First-principles data

removal of a neutral NO fragment from CF3NO⁺ in vacuum to leave CF3⁺, parent molecule: trifluoronitrosomethane by ωB97M-V//ωB97X-D3(BJ) (remark: not checked against measurements) => ΔE of dissociation at 0 K 0.80 eV
gas-phase dissociation ZnMe(nBu)⁺ → Zn(nBu) + CH3⁺ by ωB97M-V//ωB97X-D3(BJ) (remark: not checked against measurements) => ΔE of dissociation at 0 K 4.57 eV
gas-phase dissociation SnH(NMe2)2⁺ → Sn(NMe2)2⁺ + H by ωB97M-V//ωB97X-D3(BJ) (remark: not checked against measurements) => ΔE of dissociation at 0 K 1.97 eV
gas-phase dissociation Rh(MeCp)(CO)⁺ → Rh(MeCp)⁺ + CO by ωB97M-V//ωB97X-D3(BJ) (remark: not checked against measurements) => ΔE of dissociation at 0 K 1.51 eV
gas-phase dissociation CH2=CMeCOOMe⁺ → CH3OC(O)CCH2 + CH3⁺, parent molecule: methyl methacrylate by ωB97M-V//ωB97X-D3(BJ) (remark: not checked against measurements) => ΔE of dissociation at 0 K 4.69 eV
gas-phase dissociation Zr(allyl)Cl3⁻ → ZrCl3 + allyl⁻ by ωB97M-V//ωB97X-D3(BJ) (remark: not checked against measurements) => ΔE of dissociation at 0 K 3.90 eV
gas-phase dissociation WO(OMe)⁺ → WO⁺ + OCH3 by ωB97M-V//ωB97X-D3(BJ) (remark: not checked against measurements; a ground state's spin is unsure) => ΔE of dissociation at 0 K 4.61 eV
CH3⁺ + Br dissociation pathway of isolated CH3Br⁺ by ωB97M-V//ωB97X-D3(BJ) (remark: not checked against measurements) => ΔE of dissociation at 0 K 2.35 eV